The reaction Ru(dmpd)2 → C14H21Ru* + H* (by C-H scission; Ru(dmpd)2 = bis(2,4-dimethylpentadienyl)ruthenium) at a full inhibitor layer of (dimethylamino)trimethylsilane (bound by SiMe3(NMe2) → SiC5H14N* + ½ H2; 1.9 per nm²), less one molecule per cell, on clean (0001) surface of ruthenium (1.57 nm² supercell, gas pressure 10 Pa) was studied in transition-state theory on optB88-vdW//r2SCAN+rVV10 (remark: not checked against measurements; the inhibitors move aside, over an unknown barrier; with estimated vibrations), where its log10 of the net turnover frequency in s⁻¹ at 150 °C, neglecting competing reactions equals 4.2, its log10 of the net turnover frequency in s⁻¹ at 250 °C, neglecting competing reactions equals 4.1 and its log10 of the net turnover frequency in s⁻¹ at 350 °C, neglecting competing reactions equals 4.1.
Within transition-state theory on optB88-vdW//r2SCAN+rVV10, the reaction Ru(tmm)(CO)3 → Ru(tmm)(CO)2* + CO (Ru(tmm)(CO)3 = tricarbonyl(trimethylenemethane)ruthenium) at a full inhibitor layer of butylphosphonic acid (bound by BuPO3H2 + OH* → PC4H10O3* + H2O; 3.3 per nm²), less one molecule per cell, on OH-terminated amorphous HfO2 (6.7 OH nm⁻²) (1.19 nm² supercell, gas pressure 10 Pa) (remark: not checked against measurements; an unconfirmed saddle; one patch of a glass that a learned potential made; with estimated vibrations) is found to have a log10 of the net turnover frequency in s⁻¹ at 150 °C, neglecting competing reactions of -13.7, a log10 of the net turnover frequency in s⁻¹ at 250 °C, neglecting competing reactions of -11.2 and a log10 of the net turnover frequency in s⁻¹ at 350 °C, neglecting competing reactions of -9.4.
The reaction Ru(C5H5)* + H2 → RuH(C5H5)* + H* (with that H on an atom that held the fragment) on methylated amorphous SiO2 (a model of SiOCH), with 2.8 Si-CH3 and 1.4 OH per nm², carrying the product of O-H* + RuCp2 → O-Ru(C5H5)* + CpH (1.45 nm² cell, gas at 10 Pa) was studied in transition-state theory on r2SCAN+rVV10 (remark: not checked against measurements; one patch of a glass that a learned potential made; the product can fall back, so it assumes a further step that takes 1 s; the slab may have a lower form), where its log10 of the net turnover frequency in s⁻¹ at 150 °C, neglecting competing reactions equals -16.1, its log10 of the net turnover frequency in s⁻¹ at 250 °C, neglecting competing reactions equals -14.9, its log10 of the net turnover frequency in s⁻¹ at 350 °C, neglecting competing reactions equals -14.2 and its log10 of the net turnover frequency in s⁻¹ at 450 °C, neglecting competing reactions equals -13.6.
The reaction Hf(NMe2)4 → Hf(NMe2)3* + NMe2* (Hf(NMe2)4 = tetrakis(dimethylamido)hafnium) at a full inhibitor layer of butylphosphonic acid (bound by BuPO3H2 → PC4H10O3* + ½ H2; 5.4 per nm²), less one molecule per cell, on clean (110) surface of tungsten (1.48 nm² supercell, gas pressure 10 Pa) was studied in transition-state theory on optB88-vdW//r2SCAN+rVV10 (remark: not checked against measurements; from a constrained structure, not a true saddle; the final products' energy is unknown; the inhibitors move aside, over an unknown barrier; the reference layer relaxed to a lower form; with estimated vibrations), where its log10 of the net turnover frequency in s⁻¹ at 150 °C, neglecting competing reactions equals -100.6, its log10 of the net turnover frequency in s⁻¹ at 250 °C, neglecting competing reactions equals -82.7 and its log10 of the net turnover frequency in s⁻¹ at 350 °C, neglecting competing reactions equals -70.5.
The reaction MoO2Br2 → MoO2Br2* (in which the surface's Si-N bond parts) at a full inhibitor layer of acetic acid (bound by AcOH + NH2* → C2H3O2* + NH3; 4.3 per nm²) on a-Si3N4 with an areal density of 4.3 per nm² for NH2 and 4.3 per nm² for NH (1.16 nm² supercell, gas pressure 10 Pa) was studied in transition-state theory on rev-vdW-DF2//r2SCAN+rVV10 (remark: not checked against measurements; its edge-sharing tetrahedra may be unusually reactive; one patch of a glass that a learned potential made; the product can fall back, so it assumes a further step that takes 1 s; the slab has a lower form; with estimated vibrations), where its log10 of the net turnover frequency in s⁻¹ at 250 °C, neglecting competing reactions equals -5.9, its log10 of the net turnover frequency in s⁻¹ at 400 °C, neglecting competing reactions equals -7.6 and its log10 of the net turnover frequency in s⁻¹ at 550 °C, neglecting competing reactions equals -8.6.
The reaction GeH4 → GeH3* + H* (opening one of the surface's Si-Ge bonds) on dimerized (100) face of Si0.5Ge0.5 (2×1 reconstruction, every dimer atom singly H-terminated) (1.22 nm² supercell, gas pressure 10 Pa) was studied in transition-state theory on optB88-vdW//r2SCAN+rVV10 (remark: r2SCAN+rVV10 missed its lab check on sticking probabilities; one random arrangement of the alloy; with estimated vibrations), where its log10 of the net turnover frequency in s⁻¹ at 150 °C, neglecting competing reactions equals -17.2, its log10 of the net turnover frequency in s⁻¹ at 250 °C, neglecting competing reactions equals -13.4, its log10 of the net turnover frequency in s⁻¹ at 350 °C, neglecting competing reactions equals -10.8 and its log10 of the net turnover frequency in s⁻¹ at 450 °C, neglecting competing reactions equals -9.0.
Within transition-state theory on HSE06-D3(BJ)//r2SCAN+rVV10, the reaction O-H* + AlMe2(OiPr) → O-AlMe2* + iPrOH (AlMe2(OiPr) = isopropoxodimethylaluminium) at a full inhibitor layer of bis(dimethylamino)dimethylsilane (bound by SiMe2(NMe2)2 + H* → SiC4H12N* + C2H7N; 1.8 per nm²) on OH-terminated amorphous Al2O3 (7.2 OH nm⁻²) (1.11 nm² supercell, gas pressure 10 Pa) (remark: not checked against measurements; one patch of a glass that a learned potential made; the slab has a lower form; with estimated vibrations) is found to have a log10 of the net turnover frequency in s⁻¹ at 150 °C, neglecting competing reactions of -3.3, a log10 of the net turnover frequency in s⁻¹ at 250 °C, neglecting competing reactions of 0.1 and a log10 of the net turnover frequency in s⁻¹ at 350 °C, neglecting competing reactions of 0.7.
Within transition-state theory on rev-vdW-DF2//r2SCAN+rVV10, the reaction Ru(tmm)(CO)3 → Ru(tmm)(CO)2* + CO* (Ru(tmm)(CO)3 = tricarbonyl(trimethylenemethane)ruthenium) at a full inhibitor layer of (dimethylamino)trimethylsilane (bound by SiMe3(NMe2) → SiC5H14N* + ½ H2; 2.0 per nm²), less one molecule per cell, on clean (0001) surface of cobalt (1.47 nm² supercell, gas pressure 10 Pa) (remark: not checked against measurements; from a constrained structure, not a true saddle; the product can fall back, so it assumes a further step that takes 1 s; with estimated vibrations) is found to have a log10 of the net turnover frequency in s⁻¹ at 150 °C, neglecting competing reactions of 2.6, a log10 of the net turnover frequency in s⁻¹ at 250 °C, neglecting competing reactions of 1.9 and a log10 of the net turnover frequency in s⁻¹ at 350 °C, neglecting competing reactions of 1.4.